[AMSET without the carriers' screening of phonons (r2SCAN's bands fitted to HSE06's, with spin-orbit coupling)] Bi2OS2 [P4/nmm, tetragonal]: polar optical phonon (POP) fraction of intrinsic hole scattering at 600 K = 95 %, AMSET peak σS² along the most favorable axis divided by σS² along the least favorable axis at equal p-type doping and 600 K = 1000, doping-optimised p-type AMSET power factor along the most favourable axis at 600 K = 26.4 μW/(cm K²), electrical conductivity σ computed with AMSET for 10¹⁹ cm⁻³ hole doping at 600 K = 74 S/cm, AMSET carrier mobility at a p-type doping level of 10¹⁹ cm⁻³ and T = 600 K = 46 cm² V⁻¹ s⁻¹
[AMSET without the carriers' screening of phonons (r2SCAN's bands fitted to HSE06's, with spin-orbit coupling)] Sr4Cu2O7 [P21/c]: polar optical phonon (POP) fraction of intrinsic hole scattering at 600 K = 98 %, AMSET peak σS² along the most favorable axis divided by σS² along the least favorable axis at equal p-type doping and 600 K = 3.8, doping-optimised p-type AMSET power factor along the most favourable axis at 600 K = 2.8 μW/(cm K²), electrical conductivity σ computed with AMSET for 10¹⁹ cm⁻³ hole doping at 600 K = 1 S/cm, AMSET carrier mobility at a p-type doping level of 10¹⁹ cm⁻³ and T = 600 K = 1 cm² V⁻¹ s⁻¹
[AMSET without the carriers' screening of phonons (r2SCAN's bands fitted to HSE06's, with spin-orbit coupling)] SbSe2 [C2/m]: polar optical phonon (POP) fraction of intrinsic hole scattering at 600 K = 96 %, AMSET peak σS² along the most favorable axis divided by σS² along the least favorable axis at equal p-type doping and 600 K = 16.9, doping-optimised p-type AMSET power factor along the most favourable axis at 600 K = 18.2 μW/(cm K²), electrical conductivity σ computed with AMSET for 10¹⁹ cm⁻³ hole doping at 600 K = 48 S/cm, AMSET carrier mobility at a p-type doping level of 10¹⁹ cm⁻³ and T = 600 K = 30 cm² V⁻¹ s⁻¹
[AMSET without the carriers' screening of phonons (r2SCAN's bands fitted to HSE06's, with spin-orbit coupling)] inverse spinel zinc orthostannate [Imma, orthorhombic]: polar optical phonon (POP) fraction of intrinsic hole scattering at 600 K = 94 %, AMSET peak σS² along the most favorable axis divided by σS² along the least favorable axis at equal p-type doping and 600 K = 54.2, doping-optimised p-type AMSET power factor along the most favourable axis at 600 K = 10.3 μW/(cm K²), electrical conductivity σ computed with AMSET for 10¹⁹ cm⁻³ hole doping at 600 K = 2 S/cm, AMSET carrier mobility at a p-type doping level of 10¹⁹ cm⁻³ and T = 600 K = 1 cm² V⁻¹ s⁻¹
[AMSET without the carriers' screening of phonons (r2SCAN's bands fitted to HSE06's, with spin-orbit coupling)] Li2SrGeTe4 [I-42m]: polar optical phonon (POP) fraction of intrinsic hole scattering at 600 K = 99 %, AMSET peak σS² along the most favorable axis divided by σS² along the least favorable axis at equal p-type doping and 600 K = 2.2, doping-optimised p-type AMSET power factor along the most favourable axis at 600 K = 4.8 μW/(cm K²), electrical conductivity σ computed with AMSET for 10¹⁹ cm⁻³ hole doping at 600 K = 23 S/cm, AMSET carrier mobility at a p-type doping level of 10¹⁹ cm⁻³ and T = 600 K = 14 cm² V⁻¹ s⁻¹
[AMSET without the carriers' screening of phonons (r2SCAN's bands fitted to HSE06's, with spin-orbit coupling)] orthorhombic bismuth selenide: polar optical phonon (POP) fraction of intrinsic hole scattering at 600 K = 92 %, AMSET peak σS² along the most favorable axis divided by σS² along the least favorable axis at equal p-type doping and 600 K = 5.8, doping-optimised p-type AMSET power factor along the most favourable axis at 600 K = 13.6 μW/(cm K²), electrical conductivity σ computed with AMSET for 10¹⁹ cm⁻³ hole doping at 600 K = 5 S/cm, AMSET carrier mobility at a p-type doping level of 10¹⁹ cm⁻³ and T = 600 K = 3 cm² V⁻¹ s⁻¹
[AMSET without the carriers' screening of phonons (r2SCAN's bands fitted to HSE06's, with spin-orbit coupling)] Cu2Al2SeS3 [C2]: polar optical phonon (POP) fraction of intrinsic hole scattering at 600 K = 97 %, AMSET peak σS² along the most favorable axis divided by σS² along the least favorable axis at equal p-type doping and 600 K = 1.2, doping-optimised p-type AMSET power factor along the most favourable axis at 600 K = 14.8 μW/(cm K²), electrical conductivity σ computed with AMSET for 10¹⁹ cm⁻³ hole doping at 600 K = 12 S/cm, AMSET carrier mobility at a p-type doping level of 10¹⁹ cm⁻³ and T = 600 K = 7 cm² V⁻¹ s⁻¹
[AMSET without the carriers' screening of phonons (r2SCAN's bands fitted to HSE06's, with spin-orbit coupling)] half-Heusler ThNiSn: polar optical phonon (POP) fraction of intrinsic hole scattering at 600 K = 90 %, AMSET peak σS² along the most favorable axis divided by σS² along the least favorable axis at equal p-type doping and 600 K = 1.0, doping-optimised p-type AMSET power factor along the most favourable axis at 600 K = 95.2 μW/(cm K²), electrical conductivity σ computed with AMSET for 10¹⁹ cm⁻³ hole doping at 600 K = 853 S/cm, AMSET carrier mobility at a p-type doping level of 10¹⁹ cm⁻³ and T = 600 K = 312 cm² V⁻¹ s⁻¹
[AMSET without the carriers' screening of phonons (r2SCAN's bands fitted to HSE06's, with spin-orbit coupling)] MgZn3Se4 [I-42m, tetragonal]: polar optical phonon (POP) fraction of intrinsic hole scattering at 600 K = 95 %, AMSET peak σS² along the most favorable axis divided by σS² along the least favorable axis at equal p-type doping and 600 K = 1.0, doping-optimised p-type AMSET power factor along the most favourable axis at 600 K = 10.1 μW/(cm K²), electrical conductivity σ computed with AMSET for 10¹⁹ cm⁻³ hole doping at 600 K = 16 S/cm, AMSET carrier mobility at a p-type doping level of 10¹⁹ cm⁻³ and T = 600 K = 10 cm² V⁻¹ s⁻¹
[AMSET without the carriers' screening of phonons (r2SCAN's bands fitted to HSE06's, with spin-orbit coupling)] MgHg2S3 [Imm2]: polar optical phonon (POP) fraction of intrinsic hole scattering at 600 K = 93 %, AMSET peak σS² along the most favorable axis divided by σS² along the least favorable axis at equal p-type doping and 600 K = 1.7, doping-optimised p-type AMSET power factor along the most favourable axis at 600 K = 12.5 μW/(cm K²), electrical conductivity σ computed with AMSET for 10¹⁹ cm⁻³ hole doping at 600 K = 8 S/cm, AMSET carrier mobility at a p-type doping level of 10¹⁹ cm⁻³ and T = 600 K = 5 cm² V⁻¹ s⁻¹
[AMSET without the carriers' screening of phonons (r2SCAN's bands fitted to HSE06's, with spin-orbit coupling)] Cu2Ga2Se3S [C2, monoclinic]: polar optical phonon (POP) fraction of intrinsic hole scattering at 600 K = 96 %, AMSET peak σS² along the most favorable axis divided by σS² along the least favorable axis at equal p-type doping and 600 K = 1.1, doping-optimised p-type AMSET power factor along the most favourable axis at 600 K = 23.9 μW/(cm K²), electrical conductivity σ computed with AMSET for 10¹⁹ cm⁻³ hole doping at 600 K = 35 S/cm, AMSET carrier mobility at a p-type doping level of 10¹⁹ cm⁻³ and T = 600 K = 22 cm² V⁻¹ s⁻¹
[AMSET without the carriers' screening of phonons (r2SCAN's bands fitted to HSE06's, with spin-orbit coupling)] TaBO4 (tantalum borate) [I4_1/amd, tetragonal]: polar optical phonon (POP) fraction of intrinsic hole scattering at 600 K = 99 %, AMSET peak σS² along the most favorable axis divided by σS² along the least favorable axis at equal p-type doping and 600 K = 1.6, doping-optimised p-type AMSET power factor along the most favourable axis at 600 K = 4.2 μW/(cm K²), electrical conductivity σ computed with AMSET for 10¹⁹ cm⁻³ hole doping at 600 K = 5 S/cm, AMSET carrier mobility at a p-type doping level of 10¹⁹ cm⁻³ and T = 600 K = 3 cm² V⁻¹ s⁻¹
[AMSET without the carriers' screening of phonons (r2SCAN's bands fitted to HSE06's, with spin-orbit coupling)] Cd2Ge2AsP3 [C2]: polar optical phonon (POP) fraction of intrinsic hole scattering at 600 K = 93 %, AMSET peak σS² along the most favorable axis divided by σS² along the least favorable axis at equal p-type doping and 600 K = 1.2, doping-optimised p-type AMSET power factor along the most favourable axis at 600 K = 31.4 μW/(cm K²), electrical conductivity σ computed with AMSET for 10¹⁹ cm⁻³ hole doping at 600 K = 125 S/cm, AMSET carrier mobility at a p-type doping level of 10¹⁹ cm⁻³ and T = 600 K = 78 cm² V⁻¹ s⁻¹
[AMSET without the carriers' screening of phonons (r2SCAN's bands fitted to HSE06's, with spin-orbit coupling)] Mg4Te3Se [P-4m2, tetragonal]: polar optical phonon (POP) fraction of intrinsic hole scattering at 600 K = 90 %, AMSET peak σS² along the most favorable axis divided by σS² along the least favorable axis at equal p-type doping and 600 K = 6.2, doping-optimised p-type AMSET power factor along the most favourable axis at 600 K = 9.1 μW/(cm K²), electrical conductivity σ computed with AMSET for 10¹⁹ cm⁻³ hole doping at 600 K = 7 S/cm, AMSET carrier mobility at a p-type doping level of 10¹⁹ cm⁻³ and T = 600 K = 5 cm² V⁻¹ s⁻¹
[AMSET without the carriers' screening of phonons (r2SCAN's bands fitted to HSE06's, with spin-orbit coupling)] ZnIn2GeN4 [I-42m, tetragonal]: polar optical phonon (POP) fraction of intrinsic hole scattering at 600 K = 93 %, AMSET peak σS² along the most favorable axis divided by σS² along the least favorable axis at equal p-type doping and 600 K = 1.4, doping-optimised p-type AMSET power factor along the most favourable axis at 600 K = 23.8 μW/(cm K²), electrical conductivity σ computed with AMSET for 10¹⁹ cm⁻³ hole doping at 600 K = 16 S/cm, AMSET carrier mobility at a p-type doping level of 10¹⁹ cm⁻³ and T = 600 K = 10 cm² V⁻¹ s⁻¹
[AMSET without the carriers' screening of phonons (r2SCAN's bands fitted to HSE06's, with spin-orbit coupling)] CuBe2GaSe4 [I-42m, tetragonal]: polar optical phonon (POP) fraction of intrinsic hole scattering at 600 K = 97 %, AMSET peak σS² along the most favorable axis divided by σS² along the least favorable axis at equal p-type doping and 600 K = 1.3, doping-optimised p-type AMSET power factor along the most favourable axis at 600 K = 16.4 μW/(cm K²), electrical conductivity σ computed with AMSET for 10¹⁹ cm⁻³ hole doping at 600 K = 32 S/cm, AMSET carrier mobility at a p-type doping level of 10¹⁹ cm⁻³ and T = 600 K = 20 cm² V⁻¹ s⁻¹